Calculated properties

CaCuOS in Pmmm, orthorhombic, P = 10 GPa
functional: DFT-PBEsol
remark: doubtful
density of states within about 0.2 eV of the Fermi level: 0.229 states/eV per atom

AlB2-type tantalum diboride in P6/mmm, hexagonal, biaxially strained by -0.75% in the (0001) plane
functional: DFT-PBEsol
density of states within about 0.2 eV of the Fermi level: 0.321 states/eV per atom
mean Fermi velocity: 8.998 10⁵ m/s
energy relative to the unstrained cell: 1.804 meV/atom
mean in-plane stress, positive in tension: -4.487 GPa

WSTe in Pm, monoclinic
functional: rev-vdW-DF2
calculated band gap: 0.56 eV

FeCo$_4$Ni in P3m1, trigonal, biaxially strained by -0.5% in the (0001) plane
functional: EAM (force field)
volume: 11.1 Å³ per atom